Task: estimate the vdW-DF3-opt1 result for TcPt3O6 in #65 ((010) in-plane biaxial strain of -3%).
Answer: atomic volume 11.0 Å^3/atom

Task: estimate the hybrid DFT (HSE06) result for K3AlF6 in #139.
Answer: average electron effective mass 0.59 mₑ

Q: What does HSE06+D3(BJ) give for C5H12N2S in #14 (at 0.5 GPa) (remark: doubtful: the cell isn't fully relaxed)?
A: The average electron effective mass is 3.05 mₑ.

Q: What does hybrid DFT (HSE06) give for Fe2WCSn in P4/mmm (on the lattice of Fe2CrCSn)?
A: The bulk modulus B is 129 GPa.

Task: estimate the DFT (r2SCAN) result for FeCo2Ga4 in #139 (+2.4% (001) biaxial strain, out-of-plane dimension fixed) (remark: doubtful).
Answer: electronic density of states near the Fermi level (within about 0.2 eV) 0.309 states/eV per atom, spin polarization near the Fermi level -66.85 % and maximum atom-resolved spin moment 2.007 Bohr magnetons

Task: estimate the DFT (LDA) result for Co7Pt in #225.
Answer: electronic density of states near the Fermi level (within about 0.2 eV) 1.257 states/eV per atom, spin polarization near the Fermi level -63.97 % and maximum atom-resolved spin moment 1.737 Bohr magnetons

Q: What does DFT-PBEsol give for ordered Mg2Si0.75Ge0.25O4 in #6?
A: The calculated direct band gap is 4.260 eV.

Q: What does DFT-PBEsol give for Eu2Pt in Fm-3m?
A: The enthalpy of formation is -0.76 eV per atom.

Q: What does optPBE-vdW give for InBiS2 in #166 ((0001) in-plane biaxial strain of +2.4%)?
A: The electronic density of states near the Fermi level (within about 0.2 eV) is 0.165 states/eV per atom, the average electron speed at the Fermi level is 9.884 10⁵ m/s, the strain energy Es is 9.103 meV atom⁻¹ and the avg. in-plane stress (+ = tension) is 2.257 GPa.

Q: What does DFT (r2SCAN) give for Ge3STe2 in #8?
A: The polycrystalline transverse sound velocity is 1.783 km s⁻¹ and the elastic-constant Debye temperature TD is 199.3 K.

Q: What does MACE-MPA-0 (machine-learned potential) give for SnSiMn6Ge4 in #191?
A: The second-order elastic constant C44 is 51.61 GPa, the Hill-averaged Poisson ratio is 0.237, the polycrystalline P-wave velocity is 5.072 km s⁻¹, the polycrystalline transverse sound velocity is 2.976 km s⁻¹ and the elastic-constant Debye temperature TD is 395.4 K.

Task: estimate the rVV10 result for C28H24N2O4S4 in #2 (at 1 GPa) (remark: doubtful: the cell isn't fully relaxed).
Answer: lowest zone-center optical phonon frequency (negative if imaginary) 52.88 cm-1